Calculated properties

At the r2SCAN meta-GGA level, beta-CsCl (remark: doubtful: it includes the strain energy of another functional's geometry) shows an energy relative to the CsCl type structure of 2.24 meV/atom. According to PET-OMAD-S (machine-learned potential), ruthenium silicide (RuSi) [P6$_3$/mmc, no. 194] has an energy relative to the CsCl type structure of 302.0 meV/atom.